DFT results

Formula	Symmetry	System	Method	Result
Gd0.5Nb0.5B2	P6/mmm	chemically disordered alloy	r2SCAN	mixing energy -24.8 meV/atom; interaction parameter -0.298 eV per shared site; net spin moment 1.17 μB/atom; density 7.65 g/cm³; volume above Vegard's law -1.5 %
Ba5Nb0.5Ta3.5O15	P-3m1	chemically disordered alloy	r2SCAN	mixing energy -0.2 meV/atom; interaction parameter -0.008 eV per shared site; density 7.73 g/cm³; volume above Vegard's law 0.0 %